Computed values

| formula | symmetry | system | theory | remark | result |
|---|---|---|---|---|---|
| CuBSSe | Cc | (010) surface, 14.4 Å film | HSE | - | computed band gap 2.26 eV |
| LaPtAl(0 0 1) surface | Pnma | thickness t = 15.6 Å | MS-PBEl | doubtful: it includes the strain energy of another functional's geometry | surface energy 1.26 J/m² |
| In6Sn7(0001) surface | R-3m | thickness t = 10.1 Å | r²SCAN | - | computed band gap 0.00 eV |
| Ti2MoGa2(1 0 1) surface | P4/mbm | thickness t = 12.1 Å | HSE12s | - | computed band gap 0.00 eV |
| Sr2ZnSb2 | Cmc21 | - | r2SCAN+D3(BJ)-ATM | - | computed widest gap near the Fermi level 0.738 eV; computed gap between filled and empty levels 0.738 eV |
| Ti2Rh5Si | Pbam | - | r²SCAN | - | density of states within about 0.4 eV of the Fermi level 0.386 states/eV per atom |
| Hf2Ta4NbC7 | I4mm | - | GGA-PBEsol | - | elastic constant C33 712.6 GPa; elastic constant C44 186.0 GPa; Poisson's ratio (Hill average) 0.210 |
| Pb3SnSeTe3 | P4mm | - | r²SCAN | - | lattice constant a 4.540 Å; lattice constant c 12.95 Å |
| InAlO3 | R3c | - | PBEsol+D3(BJ) | - | computed smallest direct gap 2.530 eV |
| ZnSn2 | Fm-3m | Hg substituting for Zn, 1 in 8 | BEEF-vdW | doubtful | density of states within about 0.4 eV of the Fermi level 0.380 states/eV per atom |
| anti-CdI2-type ditantalum carbide | - | Cr-for-Ta substitution (CrTa), 1-in-18 replacement | r²SCAN | - | substitution energy 1.94 eV |
| SiSn | Pmm2 | neutral O interstitial, 24-atom cell | M11 | - | computed widest gap near the Fermi level 5.340 eV; computed gap between filled and empty levels 5.340 eV |
| Zn2SiGeP4 | I-4 | - | AK13 | - | mean electron mass 0.63 electron masses |
| Hg2Zn3SeS2Te2 | Cm | - | GGA-PBEsol | - | energy of formation -0.40 eV per atom |
| RhAsS(0 1 0) surface | Pca21 | thickness t = 17.3 Å | revTPSS | doubtful: it includes the strain energy of another functional's geometry | surface energy 1.60 J/m² |
| Ti4Rh5Al(1 1 0) surface | P4/mmm | thickness t = 8.2 Å | HSE | - | density of states within about 0.2 eV of the Fermi level 0.476 states/eV per atom |
| IrBiS | Pca21 | - | GGA-PBEsol | - | volume 19.3 Å³ per atom |
| RhCoNiAl3 | P3m1 | - | MS-B86bl | - | density of states within about 0.4 eV of the Fermi level 0.323 states/eV per atom; spin polarisation near the Fermi level 29.33 %; largest spin moment on one atom 1.009 μB |
| Sr3Nb4O12 | Im-3 | W substituting for Nb, 1 in 8 | GGA-PBEsol | - | density of states within about 0.4 eV of the Fermi level 0.195 states/eV per atom |
| FeSi-type PdAl | - | Fe-for-Al substitution (FeAl), 1-in-16 replacement | r²SCAN | - | substitution energy 1.98 eV |
| HfMoZr4N6 | Pm | - | r²SCAN | - | energy of formation -1.66 eV per atom |
| Pd6Ag5Sn | P2/m | neutral Pd vacancy (VPd) (next to 6 Ag, 4 Pd and 2 Sn), periodic cell with 24 atoms | r2SCAN+D3(BJ) | - | density of states within about 0.4 eV of the Fermi level 0.272 states/eV per atom |
| Fe2Si3 | P-3m1 | - | LDA | - | density of states within about 0.4 eV of the Fermi level 0.621 states/eV per atom |
| Cr3Al4 | I4/mmm | - | r²SCAN | doubtful: it includes the strain energy of another functional's geometry | energy of formation -0.07 eV per atom |